First-principles data

Formula	Symmetry	Theory	Mean Bader charge on tungsten atoms [e]	Mean Bader charge on rhodium atoms [e]	Mean Bader charge on iridium atoms [e]
W$_2$RhIr$_5$	Amm2, orthorhombic	DFT (r2SCAN)	1.31	-0.22	-0.48